Simulation summary

crystal	symmetry	system	method	remark	substitution energy [eV]
S1 Se1 Sn1	F-43m	Cl substitutional on S, 1-in-16 replacement	N12	doubtful	-0.79
RhCoCuAl3	C2	Au substituting for Rh, 1 in 4	vdW-DF-cx	doubtful: it includes the strain energy of another functional's geometry	1.61
Sr2CaNAs	Imma	S substituting for As, 1 in 6	PBEsol	-	-0.41
Ge1 Sc5 Te5	P-1	I substitutional on Te (site 3 of 3), 1-in-15 replacement	PBEsol	-	0.17